First-principles data

## amorphous Nb2O5, one He atom, at one cell's lowest site, centred 3.05 Å from the nearest atom of the undisturbed glass, closest contact He to O 3.06 Å
r²SCAN on r²SCAN+rVV10 geometries results
remark: not checked against measurements; a learned potential made the glass
solution energy (relative to the free gas, negative if bound): -0.01 eV

## Al(CH3) adsorbed on Ru(10-15)
rev-vdW-DF2 results
adsorbate net charge from Bader charge analysis: 1.04 e
work function change upon adsorption at one adsorbate per 1.35 nm²: 0.01 eV
top harmonic vibrational frequency of the adsorbed species: 3017 1/cm

## the reaction CH3OH* + F* → CH3O* + HF* on Mo(111)
rev-vdW-DF2 results
remark: not checked against measurements
ΔEr (each adsorbed species calculated separately): 0.40 eV

## Ni₄B₃ (No. 62)
rev-vdW-DF2 results
top of the phonon spectrum, neglecting LO/TO splitting: 767 1/cm
zero-point vibrational energy: 0.063 eV per atom
S_vib at 298 K per mole of formula units: 136.1 J/(mol K)